Simulation summary

[r2SCAN meta-GGA] cubic MgIn5S8 [F-43m]: reflectance at a wavelength of 450 nm = 21 %, reflectance at a wavelength of 550 nm = 17 %, reflectance at a wavelength of 633 nm = 14 %, reflectance at a wavelength of 650 nm = 13 %
[r2SCAN meta-GGA] ZrPtH [P4/nmm]: ⟨ε2^inter⟩ (800–2500 nm) = 8.6